Simulation summary

Calculations on orthorhombic Pd5As3 (Pmm2) with r2SCAN+rVV10 yield a net moment of 0.0 μB/atom. Calculations on tetragonal YScPa2O8 (P4/mmm) with r2SCAN yield a net moment of 0.0 μB/atom.